DFT results

compound; case; functional; remark; d(Si–H) between the attacked and leaving atoms [angstrom]; Si–O_mol distance at the attacked Si [angstrom]; r(O_mol···H_transferred) [angstrom]; distance d between the departing hydrogen and the hydrogen being transferred [angstrom]
hydrogenated amorphous silicon nitride (SiN:H) with 20% H (modelled as Si44N62H26); reaction Si-H + H2O → Si-OH + H2 of one molecule with one Si-H bond, at one 1.48 Å bond picked as typical, with the attacked Si bonded to H at 1.48, N at 1.73, N at 1.74 and N at 1.81 Å, and the leaving H to 1 Si, with the molecule beside it, before it reacts; r²SCAN+rVV10; the glass is a bond-switching model; 1.49; 3.42; 0.97; 2.02